{"formula": "chlorosodalite (Na4Al3Si3O12Cl)", "xc": "r2SCAN", "hole–LO-phonon Fröhlich coupling α_h": 10.7}
{"formula": "TiV4Mn", "sg": "C2/m, monoclinic", "xc": "r2SCAN + spin-orbit coupling", "magneto-crystalline anisotropy energy density K_MCA [MJ/m³]": 0.030, "magneto-crystalline anisotropy energy E_MCA [meV per magnetic atom]": 0.0031}
{"formula": "Ta2NiSe7", "sg": "C2/m, monoclinic", "case": "mobile holes (h⁺)", "xc": "HSE06 + spin-orbit coupling", "largest ratio of power factor to scattering time at 300 K [×10¹⁰ W/(m K² s)]": 2.9}
{"formula": "CuIn3Se5", "sg": "P1", "measured": "CuIn3Se5 (phase not stated): band gap 1.23 eV", "xc": "GW (G0W0 from r2SCAN)", "calculated minimum direct energy gap [eV]": 1.22, "calculated band-gap energy (incl. SOC) [eV]": 1.19, "calculated direct gap E_g,dir with spin-orbit coupling included [eV]": 1.19}
{"formula": "K3TiV2O8", "sg": "C2/m", "xc": "r2SCAN+U shifted to the HSE06 gap", "refractive index n for 589 nm light polarised at 16° to the c axis": 2.24, "refractive index at 589 nm in a direction 16° from the a axis": 4.18}
{"formula": "Sc3CrC4", "sg": "Immm, orthorhombic", "xc": "r2SCAN + spin-orbit coupling", "m_L(Cr) with the spin axis along [1 0 0.01] [Bohr magnetons]": -0.014, "Cr orbital magnetic moment (spin quantization axis along b) [Bohr magnetons]": -0.013}
{"formula": "MnPtGe", "sg": "Pnma, orthorhombic", "xc": "r2SCAN", "Pt-site V_zz [×10²¹ V/m²]": 13.7, "η_Q(Pt)": 0.16}
{"formula": "IrPdIn2", "sg": "P4/mmm, tetragonal", "case": "iridium-193 Mössbauer spectra", "xc": "r2SCAN", "Ir quadrupole splitting [mm/s]": -0.77, "Ir-site V_zz [×10²¹ V/m²]": -4.99, "η_Q(Ir)": 0.00}
{"formula": "CrNiPt2", "sg": "Pmmm, orthorhombic", "xc": "r2SCAN + spin-orbit coupling", "magneto-crystalline anisotropy energy density K_MCA [MJ/m³]": 6.58, "magneto-crystalline anisotropy energy E_MCA [meV per magnetic atom]": 1.1}
{"formula": "19H-SiC", "xc": "r2SCAN", "remark": "signs depend on the cell's orientation", "linear electro-optic coefficient r51 [pm/V]": 0.29, "linear electro-optic coefficient r13 [pm/V]": 0.28, "linear electro-optic coefficient r33 [pm/V]": -0.18, "linear electro-optic coefficient r22 [pm/V]": -0.07}
{"formula": "La2CoGe", "sg": "P21/m", "xc": "r2SCAN", "asymptotic Curie temperature [K]": 247}
{"formula": "Sc5PtGa4", "sg": "P4/mmm, tetragonal", "xc": "r2SCAN", "Pt-site V_zz [×10²¹ V/m²]": -7.31, "η_Q(Pt)": 0.00}
{"formula": "Mg2GeO4", "sg": "Fd-3m", "case": "Ge on Mg's site, in the growth that favours it most", "xc": "r2SCAN with HSE06 band edges", "remark": "further charges may be stable", "defect formation energy E^f for a mid-gap Fermi level [eV]": -0.09}
{"formula": "Y3IrSn3", "sg": "C2/m", "case": "193Ir Mössbauer spectrum", "xc": "r2SCAN", "Ir quadrupole splitting [mm/s]": 2.69, "Ir-site V_zz [×10²¹ V/m²]": 16.3, "η_Q(Ir)": 0.66}
{"formula": "a-S-Te-Sb (22 at.% Te and 5 at.% Sb, balance S)", "xc": "r2SCAN+rVV10", "formation energy relative to the pure elements [eV/atom]": 0.064}
{"formula": "Pd (111) contact to GeSe monolayer", "xc": "r2SCAN+rVV10", "interfacial separation d_int [angstrom]": 1.858}